| compound | symmetry | case | functional | remark | result |
|---|---|---|---|---|---|
| the reaction SiBrCl3* → SiCl3* + Br* on Si-terminated TaSi2(10-12) | - | - | RPBE//rev-vdW-DF2 | - | transition-state energy referenced to the vapor-phase reactant 0.88 eV |
| clean Co(0001) | - | S atom (in CH3O2S; bonded to 2 O and C, and to Co of the surface) of reacted MeSO3H (split into CH3O2S (on Co) and OH (on Co)), areal coverage of 1.19 per square nanometer | RPBE ΔSCF on r2SCAN+rVV10 geometries | not checked against measurements; other products may be lower | core-level S 2p3/2 binding-energy shift (relative to S bonded to 3 O and C in gaseous MeSO3H, after adding the adsorbate-free surface's work function) -3.72 eV |
| interstitial B at the MoSi2(110)/TaN(0001) coincidence interface (tetragonal MoSi2, Ta-terminated WC-type TaN) | - | one impurity atom per 0.71 nm², near-coincidence match of 4:9 surface cells, in-plane rotation 0.1°, misfit accommodated by straining TaN 2.8% and 2.5% | PBEsol | the same calculation in r2SCAN missed its lab check; an idealized interface, with no sites tried inside the TaN; the conductor would break within itself first | free-surface minus interface segregation energy per solute atom (Rice-Wang, negative = embrittling), with the solute on the TaN fracture surface -0.27 eV |
| Ir(CO)2 adsorbed on Ir(111) | - | - | optB88-vdW//rev-vdW-DF2 | the same calculation in rev-vdW-DF2 missed its lab check | formation energy (reference phases: Ir(s), CH4(g), H2O(g), H2(g)) 2.64 eV |
| conversion of surface-bound N(CH3)2 and H2O into surface-bound HN(CH3)2 and OH on Mo(321) | - | - | rev-vdW-DF2 | this method missed its lab check | ΔE‡ from the separately adsorbed reactants 0.59 eV |
| Ge (germanium) | - | Ru on a lattice site (Ru_{Ge}) | G0W0@r2SCAN + r2SCAN relaxation energies | an unsure finite-size correction; spin-orbit coupling matters here, and is left out; less sure for a partly filled d or f shell; not converged with the cell's size; not checked against measurements | acceptor ionization energy (0/-1) 0.66 eV |
| amorphous Ir80P20 (a-Ir80P20) | - | structure obtained by quenching the liquid | PBEsol | a learned potential made the glass | shortest P–P distance 2.72 Å; P–Ir distance of closest approach 2.21 Å; shortest Ir–Ir distance 2.47 Å |
| bixbyite diindium trioxide | - | Cu at the In position (Cu_{In}), at the In site with 6 O neighbors (average distance 2.18 Å), spin moment 2 μB in the 0 charge state and 1 μB in the -1 charge state, with the -1 charge state in a metastable structure | r2SCAN | one charge would lose its carrier to a band; such barriers missed their lab check, and real ones can be far lower | electron capture barrier Eb (classical, CCD, initial charge state q = 0) 0.22 eV |
| Al-terminated RuAl(100) slab with Cu substituted at one Al site 5.8 Å below the surface | - | - | rev-vdW-DF2 | this method missed its lab check on pure metals | Cu_Al defect formation energy with chemical potentials from solid Cu and solid Al 2.31 eV |
| TiSi2 (titanium disilicide) | No. 70 | free-standing (001) slab, 1.7 nm thick,, thickness of 8 atomic layers, top surface covered by an ordered layer of adsorbed fluorine at 5.1 atoms nm⁻², lattice parameters ordered a < b < c | r2SCAN | - | relaxed interlayer distance between layers 1 and 2 from the top 2.159 Å; relaxed interlayer distance between layers 2 and 3 from the top 2.146 Å; relaxed interlayer distance between layers 3 and 4 from the top 2.128 Å |
| Si (elemental silicon) | - | Cd interstitial (Cd_{i}), total magnetization (μB): 0 for q = +2, 1 for q = +1 | r2SCAN | one charge is never the lowest (negative U); such barriers missed their lab check, and real ones can be far lower | height of the crossing point above the initial-state minimum in the configuration coordinate diagram, hole capture at q = +1 1.36 eV; activation barrier for capture of a hole at charge +1, Marcus model 1.94 eV |
| wurtzite Ga0.75Sc0.25N with In on 8.33% of the cation sites | - | stress-free, one quasi-random Ga32Sc12In4N48 cell | HSE06 | not checked against measurements | a-axis lattice parameter 3.301 Å; cell parameter c 5.247 Å |
| an adatom of F on free-standing monolayer 1T-SnS2 | - | - | dielectric-dependent range-separated hybrid r2SCAN | the same atoms are lower as another defect; such values missed their lab check | charge-state transition level (+1/-1) referenced to the VBM 1.90 eV; charge-state transition level (+1/-1) under the CBM 1.69 eV; vacuum-aligned ε(+1/-1) -6.13 eV |
| Zr at the coincidence interface of Cu(111) with N-terminated WC-type TaN(0001) | - | one solute atom per 0.66 nm², matched at 4:3 surface cells, rotated by 30°, TaN strained by -0.6% and -0.6% | r2SCAN | this method missed its lab check; an idealized interface, with no sites tried inside the TaN; the two sides sheared, so it depends on the coverage; the fracture surfaces are metastable | free-surface minus interface segregation energy per solute atom (Rice-Wang, negative = embrittling), with the solute on the TaN fracture surface -1.51 eV; change in interfacial work of separation ΔW_sep per area, solute on the TaN side after fracture -0.36 J/m² |
| AlN (aluminium nitride) | - | C at the N position (C_{N}), charge +1, spin 1, about C1 symmetry, nucleus: Al with 3 N at 1.86 to 1.89 Å and 1 C at 1.97 Å, 1.97 Å from the atom with the most spin | PBEsol on HSE06 geometries | - | local spin population from Voronoi analysis 0.010 electrons |
| second transition state in the aqueous oxidation of the Si-Si bond of SiH2(OH)-SiH(SiH3)2 (a cluster model of silicon) by HO2⁻ | - | 3 further explicit waters, etchant at 1 mol/L, multistep oxidation; at this point: Si-O forms, Si-Si breaks, O-O breaks and H transfer | ωB97M-V/SMD//B3LYP-D4 | - | Si–Si(leaving group) Wiberg bond index 0.64; q_IAO(central Si) 1.07 e; charge of the departing Si atom in the intrinsic atomic orbital basis -0.07 e |